Simulation summary

At the r2SCAN level, Al on W's site in amorphous W2N (mean over sites) (remark: not checked against measurements; a learned potential made the glass; some hops end in hardly any well; sites were chosen for an easy hop of the host's atom) shows a Q − Q_self for the vacancy hop, with W as the self-diffusing atom (barrier difference less binding) of -0.84 eV.